{"compound": "amorphous In-Ga oxide (In:Ga = 1:2)", "system": "O atom (bonded to 2 In and 2 Ga at 1.86 to 2.62 Å), defect-free, quenched sample 3", "method": "HSE06 on r2SCAN geometries", "remark": "such values missed their lab check; a learned potential made the glass", "¹⁷O quadrupolar coupling constant C_Q [MHz]": -2.85}
{"compound": "O vacancy near the interface of SiO2 on Si0.5Ge0.5(001) strained to Si", "system": "0.9 Å into the Si0.5Ge0.5 from interface 1, total charge 0, reaction: Si-Si + H2O → Si-OH + H-Si", "method": "r2SCAN+rVV10 + transition-state theory with a kT/h prefactor", "remark": "one path at one site in one model; the bonds that change differ from those named; the reactants have a lower arrangement; not checked against measurements", "base-10 logarithm of the zero-point-corrected forward rate in s⁻¹ at 125 °C": 9.6, "base-10 logarithm of the zero-point-corrected forward rate in s⁻¹ at 400 °C": 11.2}
{"compound": "Si", "system": "substitutional In atom complexed with the Fe interstitial, spin state with total moment 4 μB for defect charge +1 and 3 μB for defect charge 0", "method": "DD-r2SCAN", "mass-weighted atomic displacement between the relaxed +1 and 0 charge states [amu^½ Å]": 1.20, "maximum atomic displacement between charge states +1 and 0 [Å]": 0.08}
{"compound": "Ti", "space_group": "#194", "system": "freestanding 3.94-nm-thick (0001)-oriented thin film, 17-atomic-layer-thick film", "method": "RPBE on rescaled r2SCAN geometries", "remark": "functionals differ widely on its moments", "largest local magnetic moment on any atom [Bohr magnetons]": 0.71, "lowest signed atom-resolved magnetic moment (positive along the largest moment) [Bohr magnetons]": -0.14, "sum of local magnetic moments per 17-atom cell [Bohr magnetons]": 1.18}
{"compound": "reaction SiH2Cl2* → SiH2Cl* + Cl* on Si-terminated IrSi(011) (axes b < a < c) precovered with 8.9 Cl per nm²", "system": "surface cell area 1.57 nm²", "method": "r2SCAN+rVV10//rev-vdW-DF2", "remark": "not checked against measurements; the layer rearranges into a higher form than its reference, and a lower one may exist", "ΔEr (each adsorbed species calculated separately) [eV]": 0.00}
{"compound": "TiSi2", "space_group": "#70", "system": "random distribution of Zn on the Si sublattice, concentration 9% on the silicon sublattice, 6.2 per 100 sites overall", "method": "r2SCAN on PBEsol geometries", "approx. Ti share of PDOS(EF) [%]": 81, "approx. Si share of PDOS(EF) [%]": 15, "approx. Zn share of PDOS(EF) [%]": 4}
{"compound": "adsorbate-free Ru(0001)", "system": "loss peak (mostly the rock of CH3 bonded to N) in the infrared difference spectrum (after less before, reacting groups only, field normal to the surface, 20 cm-1 line width) of the step NMe2* → NMe* + CH3* (earlier: NMe2 is adsorbed alone), cell area 1.0 nm²", "method": "r2SCAN+rVV10", "remark": "not checked against measurements; the product may have lower forms", "integrated IR intensity of a single line as high as the loss peak, per cell [km/mol]": 3.3}
{"compound": "galena (PbS)", "system": "P replacing Pb", "method": "HSE06", "remark": "this method missed its lab check", "highest stable defect charge state [e]": 1, "minimum stable charge q_min [e]": 0.00}
{"compound": "Ga-Zn-O in the amorphous phase (Ga:Zn at. ratio 2:1)", "system": "Zn atom (bonded to 4 O; 3.13 Å from the defect) at an O vacancy holding two H (charge +2; as one H on metal and a hydroxyl; the missing O was bonded to 2 Ga and 1 Zn; nearest metals Ga at 1.8 Å, Ga at 1.9 Å, Zn at 3.2 Å, Ga at 3.4 Å and Ga at 3.5 Å)", "method": "HSE06 on r2SCAN geometries", "remark": "such values missed their lab check; a learned potential made the glass", "⁶⁷Zn quadrupole coupling constant (C_Q) [MHz]": -13.9}
{"compound": "SiC", "space_group": "#186", "system": "carbon on the silicon sublattice at the Si core of a vacancy-type Frank partial, 4H polytype, b = 1/4[0001], line direction ⟨11-20⟩, fault plane (0001), lowest-energy core found, one defect every 12.3 Å along the line", "method": "HSE06 on r2SCAN geometries", "remark": "the same calculation in r2SCAN missed its lab check in Si", "defect–dislocation binding energy at EF = EV + 0.59 eV, positive for attraction [eV]": 2.74, "defect–dislocation binding energy at EF = EV + 2.27 eV, positive for attraction [eV]": 1.70}
{"compound": "In-Ga-O in the amorphous phase (In:Ga at. ratio 1:1)", "system": "O atom (bonded to 2 In and 2 Ga; 2.72 Å from the defect) at an O vacancy (charge +2; the missing O was bonded to 3 In; nearest metals In at 2.7 Å, In at 2.7 Å, Ga at 2.8 Å, In at 2.9 Å and In at 3.2 Å)", "method": "HSE06 on r2SCAN geometries", "remark": "such values missed their lab check; a learned potential made the glass", "¹⁷O quadrupolar coupling constant C_Q [MHz]": 3.27}
{"compound": "OH-terminated amorphous HfO2 (6.7 OH nm⁻²)", "system": "Ta atom (in C8H24N4Ta; bonded to 4 N, and to 2 O of the surface) of the adsorbed product of the step O-H* + Ta(NMe2)5 → O-Ta(NMe2)4* + HNMe2, adsorbed at a surface density of 0.84 × 10¹⁴ per cm²", "method": "r2SCAN+rVV10", "remark": "one small patch, and a learned potential made the glass; the product may have lower forms", "smallest bond length d(Ta–N) [Å]": 2.02, "longest Ta–N bond length [Å]": 2.25, "closest Ta–O contact distance to the surface [Å]": 2.05, "longest adsorbate–surface Ta–O bond [Å]": 2.12, "vertical distance above the highest heavy atom of the adsorbate-free surface [Å]": 0.8}
{"compound": "amorphous InGaZnO4", "system": "reaction Ga-O + H2O → Ga-OH + H-O of one molecule with one Ga-O bond, at one 1.84 Å bond picked as typical, with the attacked Ga bonded to 4 O, and the leaving O to 2 Ga and 1 Zn at angles of 115° and 122° to the bond", "method": "r2SCAN+rVV10", "remark": "a learned potential made the glass; other bonds change too; the attacked bond doesn't fully break", "ZPE correction to the reaction energy (from the gas-phase molecule and pristine glass) [eV]": 0.13}
{"compound": "the reaction TaH2(NH2)Cp2* → TaH(NH2)Cp2* + H* on N-terminated ε-TaN(10-11)", "method": "r2SCAN+rVV10//rev-vdW-DF2", "remark": "the same calculation in rev-vdW-DF2 missed its lab check; an H atom lies under the surface at this top, so a lower path may exist", "activation barrier relative to the adsorbed reactant [eV]": 0.77}
{"compound": "bare RuO2(110) surface", "system": "ordered monolayer of the carboxylic acid C19H38O2 (R-COOH → RCOO* + H*, R = octadecyl, H* on a surface anion), coverage 2.55 molecules nm⁻², 1 per surface cell", "method": "BEEF-vdW on rev-vdW-DF2 geometries", "remark": "this kind of calculation missed its lab check; r2SCAN+rVV10's magnetism here may be an artefact; such changes were mostly too negative; without spin, though the layer may be magnetic", "Φ_coated − Φ_uncoated [eV]": -0.88}
{"compound": "a single Nb adatom at a B step (with a triangular microfacet) of Pt(111)", "method": "transition-state theory on PBEsol", "remark": "the same calculation in r2SCAN+rVV10 missed its lab check on barriers; the adatom is metastable, as it's lower once it enters or rearranges the surface; the prefactor is assumed, and may be tenfold off; only a scale, as the barrier is under 3 kT", "rate constant k(100 °C) per path for descent of the step by the exchange mechanism [s⁻¹]": 2.7e+11, "rate constant k(250 °C) per path for descent of the step by the exchange mechanism [s⁻¹]": 5.9e+11, "rate constant k(400 °C) per path for descent of the step by the exchange mechanism [s⁻¹]": 9e+11}
{"compound": "an N dangling bond (backed by two Si) with added H near the interface of Si3N4 on the polar faces of GaN", "system": "5.3 Å into the amorphous Si3N4 from interface 1, the Ga face, (0001), of GaN against Si3N4", "method": "r2SCAN", "remark": "one site in one model; a lower structure may be missing; not checked against measurements", "E_bind(H) referenced to H interstitial 1.8 Å deep in a-Si3N4, EF = (EV + EC)/2 of GaN, positive for binding [eV]": 0.38, "binding energy of H referenced to interstitial H (1.8 Å into the amorphous Si3N4), Fermi energy at the CBM of GaN, positive = bound [eV]": 0.65}
{"compound": "Ni_i in a-SiBCN:H (8% H)", "system": "mean over the most stable site of each cell", "method": "r2SCAN+rVV10 on r2SCAN geometries", "remark": "not checked against measurements; the glass is a bond-switching model; the guest binds to a flaw of the glass in some cells", "(0/-) level relative to the valence band maximum [eV]": 1.97}
{"compound": "bare Al(111) substrate", "system": "ordered monolayer of the carboxylic acid C12H22O2 (R-COOH → RCOO* + ½ H2, R = undec-10-enyl), coverage 4.15 molecules nm⁻², 2 per surface cell", "method": "BEEF-vdW on rev-vdW-DF2 geometries", "remark": "this kind of calculation missed its lab check; such changes were mostly too negative; a thicker slab binds a little more weakly", "Φ_coated − Φ_uncoated [eV]": -1.20}
{"compound": "zinc blende ZnS", "system": "Si replacing S, chemical potentials referenced to the elemental phases", "method": "HSE06", "remark": "not checked against measurements", "energy of formation for net charge -1 with the electron chemical potential at the VBM [eV]": 6.96, "energy of formation for net charge -2 with the electron chemical potential at the VBM [eV]": 9.57}
{"compound": "hydroxylated bixbyite In2O3(111), with 3.4 bridging OH per nm²", "system": "C atom (in C2F3O2; bonded to 2 O and C) of the adsorbed product of the step OH* + CF3COOH → O2CCF3* + H2O, coverage 0.56 per nm²", "method": "r2SCAN ΔSCF on r2SCAN+rVV10 geometries", "remark": "its lab check passed, but had no case like this; the product may have lower forms; less sure, as electrons probably drifted into a level that the hole pulls down", "BE(C 1s) relative to E_vac of the surface prior to adsorption (single-line experimental calibration) [eV]": 293.37}
{"compound": "gaseous BH2(SMe)", "system": "name: (methanethiolato)borane", "method": "binary-encounter-Bethe (BEB) theory on G0W0 levels//ωB97X-D3(BJ)", "remark": "not checked against measurements", "total ionisation cross section σ_ion for 100 eV electrons [Å²]": 9.16, "total ionisation cross section σ_ion for 200 eV electrons [Å²]": 6.97, "total ionisation cross section σ_ion for 500 eV electrons [Å²]": 3.96, "total ionisation cross section σ_ion for 1000 eV electrons [Å²]": 2.37}
{"compound": "gaseous Hf(OMe)4(NCMe)", "system": "name: (acetonitrile)tetramethoxohafnium", "method": "binary-encounter-Bethe (BEB) theory on Hartree-Fock orbitals with an ωB97M-V threshold", "remark": "not checked against measurements", "Maxwellian EII rate coefficient at kT_e = 2 eV [m³/s]": 6.9e-16}
{"compound": "aqueous cleavage of the Si-N bond of Si(SiH3)3-NHSiH3 (a cluster model of silicon-rich nitride) by water", "system": "3 additional explicit water molecules, pure water, associative mechanism", "method": "ωB97M-V/SMD//B3LYP-D4", "remark": "this method missed its lab check; the change with temperature is unreliable; ωB97M-V's Si-N barriers are far below those from measured etch rates", "Gibbs free energy of activation ΔG‡ at 80 °C for the greatest climb from the reactants or any previously reached minimum [kJ/mol]": 112.3, "log10 of the per-bond transition state theory rate in s⁻¹ at 80 °C in pure H2O": -3.7, "Gibbs free energy of activation ΔG‡ at 160 °C for the greatest climb from the reactants or any previously reached minimum [kJ/mol]": 127.2, "log10 of the per-bond transition state theory rate in s⁻¹ at 160 °C in pure H2O": -2.4}
{"compound": "AlTi2N", "space_group": "#194", "system": "interstitial B diffusion, along the fastest axis, parallel to the (001) plane, B2H6 and H2 partial pressures of 1 bar each, dilute-solution approximation, compound formation neglected", "method": "r2SCAN+rVV10 + harmonic transition-state theory on rescaled r2SCAN geometries and vibrations", "remark": "not checked against measurements", "common logarithm of the permeability coefficient in atoms per metre per second at 100 °C": 3.2}
{"compound": "reaction Rh(EtCp)(cod)* → Rh(cyclo[C(CHCH3)CHCHCHCH])(cod)* + H* on Rh(111) precovered with 7.6 O per nm²", "system": "1.57 nm² cell, cod: 1,5-cyclooctadiene", "method": "harmonic transition-state theory on optB88-vdW//rev-vdW-DF2", "remark": "the same calculation in rev-vdW-DF2 missed its lab check on clean surfaces' barriers; the layer has a lower arrangement that the search missed; the layer rearranges into a higher form than its reference, and a lower one may exist; the search may have missed a lower arrangement of the layer; any barrier to entering the layer is left out; may be too fast, as any rise to the separated fragments isn't counted", "base-10 logarithm of the reaction probability per incident gas molecule at 300 °C, if not blocked by the layer": -0.3}
{"compound": "bare α-Al2O3(0001)", "system": "surface O atom (bonded to 2 Al, and to B of the adsorbate; 0.3 Å above the adsorbate-free surface's top heavy atom) beside the adsorbed product of the step BCl3 → BCl2* + Cl*, coverage 0.73 per nm²", "method": "PBEsol ΔSCF on r2SCAN+rVV10 geometries", "remark": "its lab check passed, but had no case like this; the product may have lower forms", "BE(O 1s) relative to E_vac of the surface prior to adsorption (single-line experimental calibration) [eV]": 538.61, "O 1s core-level shift with respect to the substrate line [eV]": 3.15}
{"compound": "amorphous Si3N4 functionalized with NH2 (4.3/nm²) and NH (4.3/nm²)", "system": "etch step (*N)2(*NH)Si(OH) + H2O(g) + H2O(g) → (*N)(*NH)Si(OH)2 + *NH + H2O(g) (H2O breaking the Si-N back bond (to *N), with a second H2O as the proton's relay), fourfold-coordinated Si, initially 1.64 Å from O and 1.71/1.79/1.86 Å from its N neighbors, 1.86 Å bond dissociates, 1.16 nm² simulation cell", "method": "r2SCAN+rVV10", "remark": "one patch of a glass that a learned potential made; one site of one small amorphous model; the surface is metastable, as it has a lower form", "highest occupied level of the slab relative to the vacuum level before reaction [eV]": -4.71, "position of the slab's lowest empty level prior to reaction, with the vacuum level set to zero [eV]": -0.88}
{"compound": "Hf0.5Zr0.5O2:(Si,Ce) in the polar Pca2₁ phase, on 6.25% and 6.25% of cation sites respectively", "system": "zero pressure, single Hf14Zr14Si2Ce2O64 SQS realization, uniform (no nucleation or domain walls) switching through the tetragonal phase", "method": "HSE06 on r2SCAN+rVV10 geometries", "remark": "not checked against measurements; the tetragonal structure is distorted; the reversed state isn't stable", "barrier to reach the tetragonal phase [meV per formula unit]": 7.6}
{"compound": "Pd2Si", "space_group": "#189", "system": "vacancy-assisted Re migration, Pd-site substitutional–vacancy pair, vacancy also on the Pd site", "method": "RPBE on r2SCAN geometries", "remark": "not checked against measurements; activation energies built on it missed their lab check", "migration energy along [001] [eV]": 1.40, "upper limit on the migration energy for diffusion in all three dimensions [eV]": 1.64, "E_saddle,max (solute hops) − E_min (solute–vacancy pair) [eV]": 1.40}
{"compound": "reaction MoHCp(CO)3* → MoHCp(CO)2* + CO* on Mo(110) precovered with 9.1 NH per nm²", "system": "surface cell area 1.75 nm²", "method": "harmonic transition-state theory on RPBE//rev-vdW-DF2", "remark": "an adsorbed state may be short-lived; it may split as it lands; the layer has a lower arrangement that the search missed; may be too fast, as any rise to the separated fragments isn't counted", "log10 of the forward rate constant in s⁻¹ at 200 °C": 11.4, "log10 of the forward rate constant in s⁻¹ at 300 °C": 11.7, "log10 of the forward rate constant in s⁻¹ at 400 °C": 11.9}
{"compound": "amorphous 1:2:1 indium-gallium-zinc oxide", "system": "Ga atom (bonded to 4 O; 3.17 Å from the defect) at interstitial H (charge -1; as a hydroxyl; nearest metals In at 2.7 Å, In at 2.9 Å, Ga at 3.1 Å, Ga at 3.2 Å and In at 3.2 Å)", "method": "r2SCAN", "remark": "not checked against measurements; a learned potential made the glass; metals trap two of the electrons, and in HSE06 such forms are almost never as stable as charge +1; includes a lasting rearrangement of the glass; without the cell's charged background, about 0.2 eV higher per unit of positive charge; with the core hole its sign may differ", "initial-state ΔBE(Ga 1s) vs. the Ga mean in the defect-free film [eV]": 0.09, "initial-state gallium 1s core-electron binding energy minus that of the same atom without the defect [eV]": -0.21}